First-principles data

We ran optB88-vdW on Hf6PtSn (space group Pm-3) and found that its density of states N(E) averaged over approximately EF ± 0.4 eV is 0.957 states/eV per atom.
We ran HSE06 on a neutral Mo vacancy in MoCuAl2 (space group Cmmm) (32-atom cell) and found that its density of states N(E) averaged over approximately EF ± 0.4 eV is 0.263 states/eV per atom.
We ran r²SCAN+SOC on Bi substituting for Pb (site 2 of 2) in LiIrPb2O6 (space group R3) (1 in 8) and found that its density of states N(E) averaged over approximately EF ± 0.4 eV is 0.341 states/eV per atom.
When a substitutional Pb impurity at the Al site in LaYAgAl (space group P4mm, #99) (1 in 8) is calculated with r2SCAN, the density of states N(E) averaged over approximately EF ± 0.4 eV is 0.652 states/eV per atom.
When a neutral In-on-P antisite in InBPAs (space group Pmm2, #25) (32-atom cell) is calculated with HSE12s, the density of states N(E) averaged over approximately EF ± 0.4 eV is 0.068 states/eV per atom.
We ran r²SCAN+rVV10 on Y2FeZnC (space group P4/mmm) and found that its density of states N(E) averaged over approximately EF ± 0.4 eV is 0.436 states/eV per atom.
We ran r2SCAN on a substitutional Si impurity at the As site in ZrPt5As (space group P4/mmm, #123) (1 in 4) and found that its density of states N(E) averaged over approximately EF ± 0.4 eV is 0.369 states/eV per atom.
We ran HSE06 on a substitutional Au impurity at the Al site in D0c Pt3Al (1 in 8) and found that its density of states N(E) averaged over approximately EF ± 0.4 eV is 0.535 states/eV per atom.
When a neutral Mg-on-Y antisite in Mg3Y3Au2Cu (space group P31m, #157) (27-atom cell) is calculated with r2SCAN, the density of states N(E) averaged over approximately EF ± 0.4 eV is 0.699 states/eV per atom.
We ran PBEsol on rhombohedral lanthanum cobaltite and found that its density of states N(E) averaged over approximately EF ± 0.4 eV is 0.685 states/eV per atom.
When a neutral Al-on-Mn antisite in MnCo2Al3 (space group P4/mmm, #123) (24-atom cell) is calculated with LDA, the density of states N(E) averaged over approximately EF ± 0.4 eV is 0.584 states/eV per atom, the spin polarisation of the electronic states near the Fermi level is -13.16 %, the total magnetic moment per cell is 4.976 μB and the largest single-site spin moment (m_max) is 1.649 μB.
When Y substituting for Sc in Sc2HfN2 (space group R-3m) (1 in 14) is calculated with r2SCAN, the density of states N(E) averaged over approximately EF ± 0.4 eV is 0.527 states/eV per atom.